According to r2SCAN, a neutral platinum vacancy defect (next to 12 Ni) in Ni11Pt2CoMn2 (Pmmm, no. 47) (32-site supercell) has a density of states within about 0.4 eV of the Fermi level of 0.863 states/eV per atom, a spin polarisation near the Fermi level of -60.15 %, a net spin moment of the cell of 35.94 μB and a largest spin moment on one atom of 3.754 μB.

According to optB86b-vdW, a neutral Si vacancy (site 2 of 3) in Sr2Pt3AuSi4 (P-4m2) (40-atom cell, from the pure elements) (remark: doubtful: it includes the strain energy of another functional's geometry) has a formation energy of 1.47 eV.

At the r2SCAN level, substitutional arsenic on the cobalt site in L21 AlCo2Ta (substitution level 1/16) shows a substitution energy of 2.47 eV.

According to LDA, NiZn2MgO4 (Cmmm, no. 65) has a largest spin moment on one atom of 1.516 μB.